DFT results

We ran r2SCAN meta-GGA on a neutral missing chromium atom in RbCrC2O6 (space group R-3, #148) (40 atoms per supercell) and found that its total spin magnetic moment of the cell is 6 Bohr magnetons and its maximum site-projected spin moment is 2.128 Bohr magnetons.
When a lead substitutional on niobium in wolframite-type ScNbO4 (1 out of 4) is calculated with r2SCAN meta-GGA, the total spin magnetic moment of the cell is 1 Bohr magnetons and the maximum site-projected spin moment is 0.152 Bohr magnetons.
When a silver substitutional on magnesium (site 1 of 2) in Mg2CoWO6 (space group R3, #146) (1 out of 8) is calculated with DFT (PBEsol), the total spin magnetic moment of the cell is 13 Bohr magnetons and the maximum site-projected spin moment is 2.638 Bohr magnetons.
We ran vdW-DF2 on a mercury substitutional on aluminum (site 4 of 5) in InAl5As4Sb2 (space group P3m1, #156) (1 out of 20) (remark: doubtful: the moment doesn't fit the electron count, so bands are partly filled on this k-mesh) and found that its total spin magnetic moment of the cell is 0.579 Bohr magnetons and its maximum site-projected spin moment is 0.045 Bohr magnetons.
When In substituting for Sn in ScFe2SnO6 (space group R3) (1 in 4) is calculated with HSE03 (remark: doubtful: the cells may be in different spin or electronic states, so their differences needn't come from the stated change), the total spin magnetic moment of the cell is 3 Bohr magnetons.
When a copper substitutional on zinc in monoclinic ZnMoO4 (1 out of 4) is calculated with DFT (PBEsol), the total spin magnetic moment of the cell is 1 Bohr magnetons and the maximum site-projected spin moment is 0.597 Bohr magnetons.
When a nitrogen substitutional on oxygen (next to 3 Mg and 3 Zn) in MgZn3O4 (space group P2_1/m, #11) (1 out of 16) is calculated with AM05+U, the total spin magnetic moment of the cell is 0.997 Bohr magnetons and the maximum site-projected spin moment is 0.398 Bohr magnetons.
We ran r2SCAN+D4 on a neutral lithium interstitial defect in Ba2SrB2O6 (space group C2/m, #12) (33 atoms per supercell) and found that its total spin magnetic moment of the cell is 1 Bohr magnetons and its maximum site-projected spin moment is 0.065 Bohr magnetons.
When a gadolinium substitutional on strontium in SrSiO3 (space group Pm-3m, #221) (1 out of 8) is calculated with r2SCAN meta-GGA (remark: doubtful), the total spin magnetic moment of the cell is 7.065 Bohr magnetons and the maximum site-projected spin moment is 6.564 Bohr magnetons.
When an arsenic substitutional on sulfur (site 2 of 3) in BeZn5S3Se3 (space group Cm, #8) (1 out of 9) is calculated with DFT (PBEsol) (remark: doubtful: it relaxed to a cell whose proportions differ from the given one's by over 8%), the total spin magnetic moment of the cell is 0.332 Bohr magnetons and the maximum site-projected spin moment is 0.065 Bohr magnetons.
We ran BLYP on a neutral missing sulfur atom (next to 2 Ag and 3 Cr) in Ag2Cr3TaS8 (space group P2/m, #10) (28 atoms per supercell) (remark: not the ground state) and found that its total spin magnetic moment of the cell is 18 Bohr magnetons and its maximum site-projected spin moment is 2.863 Bohr magnetons.
When a cadmium substitutional on cobalt (12-fold site) in antiperovskite Co4N (1 out of 32) is calculated with DFT (PBEsol) (remark: doubtful), the total spin magnetic moment of the cell is 45.86 Bohr magnetons.
We ran PBEsol+U on a boron substitutional on silicon (site 1 of 2) in y-Y2Si2O7 (1 out of 8) and found that its total spin magnetic moment of the cell is 1 Bohr magnetons and its maximum site-projected spin moment is 0.435 Bohr magnetons.
When a neutral In vacancy (site 2 of 6) in In6PAs4Sb (space group P3m1) (36-atom cell) is calculated with DFT (PBEsol) (remark: doubtful: the moment doesn't fit the electron count, so bands are partly filled on this k-mesh), the total spin magnetic moment of the cell is 0.758 Bohr magnetons and the maximum site-projected spin moment is 0.137 Bohr magnetons.
We ran mBEEF on Mo substituting for Sn in rutile SnO2 (space group P42/mnm) (1 in 8) and found that its total spin magnetic moment of the cell is 1.994 Bohr magnetons and its maximum site-projected spin moment is 1.701 Bohr magnetons.
When Pt substituting for Au in RbAuCl4 (space group C2/c) (1 in 6) is calculated with EV93, the total spin magnetic moment of the cell is 1.006 Bohr magnetons and the maximum site-projected spin moment is 0.549 Bohr magnetons.
When a neutral missing arsenic atom in SrAs (space group Immm, #71) (32 atoms per supercell) is calculated with DFT (PBEsol) (remark: doubtful), the total spin magnetic moment of the cell is 0.405 Bohr magnetons and the maximum site-projected spin moment is 0.027 Bohr magnetons.
We ran DFT (PBEsol) on a bromine substitutional on sulfur in Ba4SSe3 (space group Pmmm, #47) (1 out of 4) (remark: doubtful) and found that its total spin magnetic moment of the cell is 0.133 Bohr magnetons and its maximum site-projected spin moment is 0.003 Bohr magnetons.
When an iodine substitutional on sulfur (site 1 of 2) in Zn3S2Te (space group P3m1, #156) (25% I substitution) is calculated with OFR2 (remark: doubtful: the moment doesn't fit the electron count, so bands are partly filled on this k-mesh), the total spin magnetic moment of the cell is 0.859 Bohr magnetons and the maximum site-projected spin moment is 0.221 Bohr magnetons.
We ran DFT (PBEsol) on a neutral missing oxygen atom (site 12 of 12) in MoO3 (space group P1, #1) (32 atoms per supercell) (remark: doubtful) and found that its total spin magnetic moment of the cell is 0.117 Bohr magnetons and its maximum site-projected spin moment is 0.015 Bohr magnetons.
We ran BLYP+D3(BJ) on a gold substitutional on gallium in zinc-blende GaN (1 out of 16) and found that its total spin magnetic moment of the cell is 2 Bohr magnetons and its maximum site-projected spin moment is 0.450 Bohr magnetons.
When a cesium substitutional on francium in FrVTe2 (space group C2/c, #15) (12.5% Cs substitution) is calculated with r2SCAN+D3(BJ)-ATM, the total spin magnetic moment of the cell is 16 Bohr magnetons and the maximum site-projected spin moment is 2.100 Bohr magnetons.
We ran rVV10 on a chlorine substitutional on fluorine (site 2 of 6) in BaRh2F12 (space group P-1, #2) (1 out of 24) and found that its total spin magnetic moment of the cell is 8 Bohr magnetons and its maximum site-projected spin moment is 0.980 Bohr magnetons.
When a ruthenium substitutional on silver in AgAlO2 (space group P6_3/mmc, #194) (1 out of 8) is calculated with SCAN+rVV10, the total spin magnetic moment of the cell is 2.937 Bohr magnetons and the maximum site-projected spin moment is 2.263 Bohr magnetons.